DFT results

According to r²SCAN+rVV10//rev-vdW-DF2, adsorbed CCHCCHC on Ru(0001) (remark: the same calculation in rev-vdW-DF2 missed its lab check) has an E_form using CH4 gas and H2 gas as references of 5.56 eV. At the B2GP-PLYP-D3(BJ)//ωB97X-D3(BJ) level, the gas-phase dissociative ionization e⁻ + GaCl(NMe2)2 → GaCl(NMe2)⁺ + NMe2 + 2 e⁻ (remark: not checked against measurements) shows a thermochemical threshold at 0 K of 10.33 eV. At the r2SCAN level, an O atom (bonded to 3 In; 3.10 Å from the defect) at an O vacancy holding two H (charge +2; as one H on metal and a hydroxyl; the missing O was bonded to 2 In and 2 Ga; nearest metals Ga at 2.0 Å, In at 2.2 Å, Ga at 2.2 Å, In at 2.7 Å and Ga at 3.4 Å) in a-In-Ga-O (cation ratio In:Ga = 3:1) (remark: such values missed their lab check; a learned potential made the glass) shows a C_Q (e²qQ/h) of ¹⁷O of -3.28 MHz and an EFG tensor asymmetry of 0.53. At the scalar-relativistic Hartree-Fock level, an isolated pair of neutral Hf and Pt atoms (lowest electronic state found, head-on collision, by centre-of-mass energy) (remark: not checked against measurements) shows a minimum internuclear distance at a collision energy of 300 eV of 0.989 Å, a minimum internuclear distance at a collision energy of 1000 eV of 0.763 Å and a minimum internuclear distance at a collision energy of 3000 eV of 0.580 Å. At the RPBE ΔSCF on r²SCAN+rVV10 geometries level, a surface Ni atom (bonded to 6 Al and 4 Ni, and to C of the adsorbate; 0.1 Å below the adsorbate-free surface's top heavy atom) beside intact adsorbed CF3COOH on clean (110) surface of NiAl (coverage 1.08 per nm²) (remark: its lab check passed, but had no case like this) shows a binding energy of the Ni 2p3/2 photoemission line (zero at the Fermi level, calibrated using one measured line) of 853.06 eV and a Ni 2p3/2 core-level shift with respect to the substrate line of 0.19 eV. At the DD-RSH-CAM level, the point defect B_Hf in t-HfO2 (remark: this method missed its lab check) shows a triple donor level (3+/2+) above E_v of 2.03 eV and a triple donor level (3+/2+) below E_c of 5.29 eV. According to r²SCAN + transition-state theory with a kT/h prefactor, an O vacancy near the interface of amorphous Al2O3 on bixbyite In2O3(001) (0.0 Å into the bixbyite In2O3 from interface 1, total charge +2, reaction: H in the O vacancy + H on a nearby anion → the vacancy + H2) (remark: one path at one site in one model; not checked against measurements) has a log10(k_forward [s⁻¹]), ZPE included, at 125 °C of -2.6 and a log10(k_forward [s⁻¹]), ZPE included, at 400 °C of 4.0. At the PBEsol on r²SCAN geometries level, the (111) fault at 50% of the 1/6[11-2] shear displacement in Al in Fm-3m (in a short supercell) (remark: not checked against measurements) shows a generalized stacking fault energy of 162 mJ/m². According to r²SCAN ΔSCF on r²SCAN+rVV10 geometries, a surface Si atom (bonded to 2 Si and 4 Ti, and to Co of the adsorbate; level with the adsorbate-free surface's top heavy atom; one of 2 alike) beside intact adsorbed CoCp2 on bare, unpassivated (001) surface of the C54 polymorph of TiSi2 (coverage 0.64 per nm²) (remark: its lab check passed, but had no case like this; the thin slab distorts; the surface is metastable, as it has a lower form; partly dissociated, with a bond stretched by over 18%) has a binding energy of the Si 2p3/2 photoemission line (zero at the Fermi level, calibrated using one measured line) of 99.06 eV, a Si 2p3/2 core-level shift with respect to the substrate line of 0.08 eV, an initial-state contribution to the substrate-referenced silicon 2p3/2 binding-energy shift of 0.10 eV and a Si 2p3/2 XPS shift due to final-state effects, measured from the substrate's own peak of -0.02 eV. At the ωB97M-V with measured sublimation enthalpies and rev-vdW-DF2's formation energy of the solid level, the reaction Pt(acac)2(g) + SiH4(g) → PtSi(s) + 2 CH3C(O)CHCCH2(g) + H2(g) + 2 H2O(g) (acac: acetylacetonate) (remark: this method missed its lab check) shows an enthalpy of reaction at 298 K of 0.04 eV. At the r2SCAN level, an H atom (neighbours Zn at 1.66 Å (which has 3 O), Zn at 1.73 Å (3 O); nearest O at 2.49 and 2.51 Å) at interstitial H (charge -1; as H on metal; nearest metals Zn at 1.7 Å, Zn at 1.7 Å, Ga at 2.2 Å, In at 2.8 Å and In at 3.0 Å) in amorphous InGaZnO4 (remark: such values missed their lab check, which had only other elements; a learned potential made the glass; usually not the lowest form at this charge) shows a C_Q(²H) of 0.054 MHz and an EFG tensor asymmetry of 0.25. According to r2SCAN, a vacant O site near the interface of the HfO2/SiO2 stack on the (001) face of Si (0.9 Å into the amorphous SiO2 from interface 4, the lower (001) face of Si against SiO2, at a site bonded to 2 Si) (remark: one site in one model; a metastable level in HSE06; not converged with the cell's size; the same calculation in HSE06 missed its lab check) has a defect level (+2/+1) above E_V of silicon of 0.01 eV. At the r2SCAN level, a Zn atom (bonded to 4 O; 3.61 Å from the defect) at an O vacancy (charge +2; the missing O was bonded to 3 In and 1 Zn; nearest metals In at 2.4 Å, Zn at 2.5 Å, In at 2.6 Å, In at 2.6 Å and In at 3.4 Å) in amorphous oxide with a metal composition of In:Ga:Zn = 2:1:1 (remark: not checked against measurements; a learned potential made the glass; without the cell's charged background, about 0.2 eV higher per unit of positive charge; with the core hole its sign may differ) shows an initial-state chemical shift of the Zn 1s binding energy from its mean in the defect-free film of 0.19 eV and an initial-state contribution to the Zn 1s binding energy shift, referenced to the same atom with no defect present of 0.03 eV. According to r2SCAN, the point defect Al_i in GaAs (charge +1) has a d_NN(Al–As) of 2.43 Å, a k_stretch(Al–As) for the nearest As of 6.6 eV/Å², an aluminum–arsenic separation for the 2nd through 4th closest neighboring arsenic atoms of 2.52 Å, a k_stretch(Al–As) for the 2nd–4th closest As atoms to Al of 4.6 eV/Å², a d_NN(Al–Ga) of 2.62 Å and a k_stretch(Al–Ga) for the nearest Ga of 3.8 eV/Å². According to HSE06, an O vacancy next to 2 substitutional N on 2 neighboring O sites, near the interface of amorphous HfO2 on amorphous InGaZn4O7 (0.2 Å into the amorphous HfO2 from interface 1) (remark: one site in one model; the defect moves or rebonds away from this site; this method missed its lab check) has an isotropic N-14 hyperfine coupling constant of the atom with the largest spin density, charge state +3 of 19.6 MHz. According to detailed balance with unit sticking on r²SCAN+rVV10//rev-vdW-DF2, NH3 adsorbed on the Si-terminated NiSi2(111) surface (remark: the same calculation in rev-vdW-DF2 missed its lab check on binding energies) has a log10 of the thermal desorption rate constant k_des in s⁻¹ at 200 °C of 6.2, a log10 of the thermal desorption rate constant k_des in s⁻¹ at 300 °C of 7.7 and a log10 of the thermal desorption rate constant k_des in s⁻¹ at 400 °C of 8.8. According to r²SCAN ΔSCF on r²SCAN+rVV10 geometries, a C atom (in C6H19N2Si, which has no bond to the surface; bonded to 3 H and N; C-N 1.49 Å; one of 3 alike) of reacted SiMe2(NMe2)2 (turned into C6H19N2Si (with H from the slab, with no bond to the surface)) on (111) surface of TiN with a full oxygen overlayer where the next nitrogen layer would lie and hydrogen on every third oxygen atom (coverage 1.08 per nm²) (remark: not checked against measurements; an idealized termination; other products may be lower; the hole is probably overscreened in this small cell; a charge-transfer final state, so the main line may lie higher) has a C 1s core-level shift relative to C bonded to 3 H and N in gas-phase SiMe2(NMe2)2 after adding the work function of the adsorbate-free surface of 0.00 eV and a final-state (screening) part of the C 1s shift (relative to C bonded to 3 H and N in gaseous SiMe2(NMe2)2, after adding the adsorbate-free surface's work function) of -1.56 eV. At the ωB97M-V//ωB97X-D3(BJ) level, the gas-phase abstraction Ru(C6H6)(chd) + Cl → Ru(cyclo[CH2CHCHCHCHCH])(C6H6) + HCl (chd: 1,3-cyclohexadiene) (remark: this method missed its lab check on transition metals' reaction enthalpies) shows a molar reaction enthalpy Δ_rH at T = 298 K of -78.3 kJ/mol, a reaction Gibbs energy Δ_rG at 100 °C and 1 bar of -88.8 kJ/mol, a reaction Gibbs energy Δ_rG at 200 °C and 1 bar of -91.8 kJ/mol, a reaction Gibbs energy Δ_rG at 300 °C and 1 bar of -94.8 kJ/mol and a reaction Gibbs energy Δ_rG at 400 °C and 1 bar of -97.8 kJ/mol. According to ωB97X-D3(BJ), gaseous SnCl(NH2)3⁻ (doublet, anion of: triamidochlorotin) has a largest nitrogen–tin–nitrogen bond angle of 107 deg. At the LAK + Boltzmann transport with a constant mean free path level, A15 Nb3Al in Pm-3n (r2SCAN structure) (remark: the same calculation in r2SCAN missed its lab check; the lattice has imaginary phonons at 295 K in one or more functionals) shows a weak-field ordinary Hall coefficient at 295 K of -1.28 ×10⁻¹⁰ m³/C. At the LAK + Boltzmann transport with a constant mean free path level, Laves phase CsBi2 in Fd-3m (r2SCAN structure) (remark: not checked against measurements; without dispersion, so weakly bound layers or chains may lie too far apart) shows a three-axis-averaged transverse orbital Δρ/ρ(0) at Bℓ = 100 T nm (ℓ the mean free path) of 3.7 %, a three-axis-averaged transverse orbital Δρ/ρ(0) at Bℓ = 1000 T nm (ℓ the mean free path) of 77 %, an orbital contribution to the longitudinal magnetoresistance at Bλ = 100 T nm, averaged over x, y and z of 2.6 % and an orbital contribution to the longitudinal magnetoresistance at Bλ = 1000 T nm, averaged over x, y and z of 48 %. At the HSE06 on r²SCAN geometries level, a Ga atom (neighbours O at 1.82, 1.86 and 1.87 Å; nearest metal Zn at 2.63 Å; 1.84 Å from the defect) with the most spin in its sphere at an O vacancy (charge +1; the missing O was bonded to 2 In, 1 Ga and 1 Zn; nearest metals Ga at 1.8 Å, Zn at 2.0 Å, In at 2.5 Å, In at 3.0 Å and Ga at 3.5 Å) in amorphous In-Ga-Zn oxide (In:Ga:Zn = 5:1:3) (remark: not checked against measurements; a learned potential made the glass; this method's Ga and In couplings were 30 to 70% too small in two measured radicals; the isotropic part lacks core polarization; this form is never the stable one in HSE06) shows a Fermi contact term of the ⁶⁹Ga nucleus of 1403 MHz, a principal value of A(⁶⁹Ga) with the smallest magnitude of 1324 MHz, a principal ⁶⁹Ga HFCC (middle in magnitude) of 1325 MHz and a ⁶⁹Ga HFC tensor principal value of greatest magnitude of 1558 MHz. According to transition-state theory on r²SCAN+rVV10, the reaction Si-CH3 + NH3 → Si-NH2 + CH4 of one molecule with one Si-CH3 bond in OSG (SiCOH) with one methyl group per Si atom (modeled as Si22C22O33H66) (at one 1.84 Å bond picked for a low transition state, with the attacked Si bonded to 3 O and 1 C, and the leaving C to 3 H and 1 Si at angles of 110°, 111° and 113° to the bond) (remark: not checked against measurements; the glass is a bond-switching model; no tunnelling or back reaction) has a lg A at 25 °C (prefactor A in s⁻¹, incl. ZPVE contribution) of 14.0, a log₁₀ k (k in s⁻¹, from the reactant complex, 400 °C) of -2.8, a log10 of the rate in s⁻¹, normalized per bond, at the equilibrium gas loading for 1 bar and 400 °C of -8.8, a lg A at 400 °C (prefactor A in s⁻¹, incl. ZPVE contribution) of 12.8, a log₁₀ k (k in s⁻¹, from the reactant complex, 900 °C) of 3.5 and a log10 of the rate in s⁻¹, normalized per bond, at the equilibrium gas loading for 1 bar and 900 °C of -2.5. According to ωB97M-V/C-PCM//B3LYP-D4 with no outer waters and a literature proton hydration energy, the loss of H⁺ from [Ni(C2H3O2)(H2O)5]⁺ to give [Ni(C2H3O2)(OH)(H2O)4] in water (ligand, in any protonation state: acetate) (remark: the same calculation in ωB97M-V/SMD missed its lab check) has a −log K_a at 25 °C of 11.6.